{"formula": "tetragonal strontium copper gallium silicide (SrCuGaSi₂)", "sg": "I4̄m2", "case": "(100) surface, 8.5 Å slab", "xc": "mBEEF", "WF [eV]": 3.7}
{"formula": "tetragonal thorium nickel silicide (ThNiSi)", "sg": "I4₁md", "case": "(110) surface, 7.1 Å slab", "xc": "r²SCAN", "average nearest-neighbor distance ⟨dNN⟩ [Å]": 2.500, "film thickness (nucleus to nucleus) [Å]": 5.701, "minimum interatomic distance [Å]": 2.265}
{"formula": "alpha-Sn", "sg": "Fd-3m", "case": "(311) surface, 7.9 Å film, hydrogen-capped", "xc": "HSE06", "ionization potential [eV]": 5.2}
{"formula": "tetragonal Ir₂ZnGa intermetallic", "sg": "P4/mmm", "case": "(110) surface, 12.7 Å slab", "xc": "r²SCAN", "surface energy [J/m2]": 2.0}
{"formula": "tetragonal GaTaO₄ (gallium tantalate)", "sg": "I4₁md", "case": "(110) surface, 11.6 Å slab", "xc": "HLE16", "electron affinity χ [eV]": 6.8}
{"formula": "tetragonal SrGeN₂", "sg": "I4̄2d", "case": "(110) surface, 6.0 Å slab", "xc": "GGA-PBEsol", "surface energy [J/m2]": 1.2}
{"formula": "SrLa2Ag2Al7", "sg": "C2/m", "case": "neutral H interstitial, 36-atom cell, from the pure elements", "xc": "OFR2", "remark": "doubtful: it includes the strain energy of another functional's geometry", "formation enthalpy [eV]": 0.0}
{"formula": "YCu2O4", "sg": "C2/c", "case": "Ni substituting for Cu, 1 in 8", "xc": "HSE12s", "net spin magnetisation per cell [Bohr magnetons]": 3, "largest local spin magnetic moment μ_spin [Bohr magnetons]": 0.787}
{"formula": "cubic CaRh₂ intermetallic", "sg": "Fd3̄m", "case": "neutral Ca vacancy, Ca-rich limit, 24-atom supercell", "xc": "GGA-PBEsol", "formation enthalpy [eV]": 3.7}
{"formula": "BaMgAu", "sg": "P4/nmm", "xc": "r²SCAN+SOC", "formation energy [eV per atom]": -0.6}
{"formula": "alpha-cristobalite GeO2", "sg": "P41212", "case": "(100) surface, 5.0 Å film", "xc": "GGA-PBEsol", "electron affinity χ [eV]": 4.8}
{"formula": "tetragonal titanium vanadium silicide (Ti₂VSi₂)", "sg": "P4/mbm", "case": "(100) surface, 9.6 Å slab", "xc": "PBEsol+DMFT", "largest persistent d-electron local moment in the paramagnet [Bohr magnetons]": 1.198, "instantaneous d-shell moment (maximum over sites) [Bohr magnetons]": 2.264, "m*/m_band": 1.586}